{"compound": "ZnO", "system": "complex formed by nitrogen at the oxygen position and nitrogen at the oxygen position, charge +1, spin 1/2, about C1 symmetry, nucleus: Zn with 3 O at 1.92 to 1.93 Å and 1 N at 2.11 Å, 2.82 Å from the atom with the most spin", "method": "PBEsol on HSE06 geometries", "remark": "this charge is never the stable one", "quadrupole coupling eQVzz/h of ⁶⁷Zn [MHz]": 40.9, "net spin on the atom (in its Voronoi cell) [electrons]": 0.028}